* La<sub>2</sub>Ni in C2/m, (110)-oriented surface, 7.0 Å film: hybrid DFT (HSE06) (remark: doubtful: the cells may differ in a second way, such as a distortion that only some of them made, so their differences needn't come from the stated change) vacuum work function 2.6 eV
* Mg<sub>3</sub>Zr<sub>2</sub> in R-3m: HSE12s calculated E<sub>gap</sub> 0.0 eV